Crystal, Space group, Case, Functional, Remark, Result
BiSiTe₃, P3̄1m, "Sb_Te defect, growth conditions giving the lowest defect formation energy", r²SCAN+rVV10 with HSE06 band edges, further charges may be stable, formation energy in the -1 charge state with the Fermi level at the valence band maximum 0.95 eV
La₄SnBi₂, I4̄2d, "(101) slab, top layer Bi, then La and Bi and, on the other side, top layer La, then Bi", r²SCAN+rVV10, -, surface energy averaged over both terminations 0.97 J m-2; mean tensile surface stress τ (in-plane average) 0.4 N/m
Nb₄V₂Si₅, Ibam, "(010) slab, top layer NbSi, then Nb", DFT (r2SCAN), -, electron work function 3.79 eV
Si2N2O, Cmc21, "Ca migration by the interstitial mechanism, orthorhombic, charge +2", hybrid DFT (HSE06), -, ΔEm ([0 0 1] direction) 1.03 eV
YWO₄, Cmmm, "(131) slab, top layer O, then YWO₂", r²SCAN+U, -, surface energy per unit area 1.14 J m-2
Ba4Sn3O10, I4/mmm, -, r²SCAN with HSE06 band edges, -, p-type pinning level above the valence band edge 0.89 eV; EC − EF at the n-type dopability limit -0.98 eV
schafarzikite-type MnSb₂O₄, -, "(110) slab, top layer O, then Sb and O, from the bulk band edges", r²SCAN+U, -, IP 5.67 eV
Cu₂Zn₀.₇₅Mg₀.₂₅SiSe₄, Pmn2₁, random-alloy phase, hybrid DFT (HSE06), -, computed E_gap with SO coupling 1.75 eV; computed band gap bowing parameter 0.11 eV
layered LiNbO₂, -, "(101̄0) slab, top layer Nb (out of NbO₂), then 2 O (out of NbO₂) and 2 Li", DFT (r2SCAN), -, occupied surface-state energy relative to the VBM 0.33 eV; unoccupied surface-state position below the conduction band edge 1.31 eV; direction-averaged surface stress (tensile positive) 2.4 N/m
tetragonal scheelite BiVO₄, I4₁/a, "(101) slab, top layer Bi, then O, from the bulk band edges", DFT (r2SCAN), -, IP 6.09 eV
ordered Mg₀.₅Zn₀.₅Se, I4̄2d, Zn_Se defect, r²SCAN+rVV10 with HSE06 band edges, further charges may be stable, (0/-) level relative to the valence band maximum 2.83 eV; (0/-) level's depth below the conduction band minimum 0.23 eV
wurtzite-derived Mg₂PN₃, -, Nᵢ defect, r²SCAN with HSE06 band edges, -, number of unpaired electrons per defect of charge +2 1; number of unpaired electrons per defect of charge +1 0.00; number of unpaired electrons per defect of charge 0 1; number of unpaired electrons per defect of charge -1 0.00; number of unpaired electrons per defect of charge -3 0.00